Calculated properties

hydroxylated m-ZrO2(-111) slab with 4.5 bridge-bonded OH per nm² of surface, surface Zr atom (bonded to 6 O, and to O of the adsorbate; 1.3 Å below the adsorbate-free surface's top heavy atom) beside reacted SOCl2 (split into OS (on O and Zr), HCl (with H from the slab, on Zr) and Cl (on Zr)), areal coverage of 0.75 per square nanometer by PBEsol ΔSCF on r2SCAN+rVV10 geometries (remark: its lab check passed, but had no case like this; other products may be lower; less sure for a transition metal in a compound) => XPS chemical shift of Zr 3d5/2 from the substrate component 0.32 eV